Calculated properties

formula & space group & theory & mean distance from the Mo site to its 12 nearest neighbours [Å] \\
\hline
Ti3MoAl4 intermetallic & C2/m, No. 12 & r2SCAN & 2.807 \\
Mo4Si3Ge & C2/m, No. 12 & r2SCAN & 2.813 \\